Computed values

Compound	Space group	Method	Result
Ti$_8$NbMo$_2$	#12	r2SCAN meta-GGA	d ln μ/d ln V of the magnetic moment μ 6.45; bulk modulus under hydrostatic loading 124 GPa
BaLaAlO$_4$	#19	r2SCAN meta-GGA	energy separation ΔE to the next valence band 0.00 eV